Computed values

Compound; System; Functional; Remark; Result
third transition state in the aqueous cleavage of the Si-O bond of Si(OSiH3)2F-OSiH3 (a cluster model of SiO2) by water (helped by F⁻); "3 further explicit waters, etchant at 1 mol/L, associative path; at this point: 2 H transfers"; B3LYP-D4/C-PCM; -; "internuclear distance of the scissile Si–O bond to the leaving group 1.660 Å; imaginary frequency magnitude 532 cm-1"
B atom on the Ge dangling-bond site, back-bonded to two Ge and one O, near the HfO₂/Ge(001) interface; 0.3 Å inside the Ge from interface 2, where its bottom (001) surface meets HfO₂; r2SCAN; "one site in one model; one charge is only metastable; the same calculation in HSE06 missed its lab check"; "ε(0/-1) − E_VBM, Ge 2.42 eV; ε(0/-2) − E_VBM, Ge 1.57 eV; ε(-1/-2) − E_VBM, Ge 0.71 eV"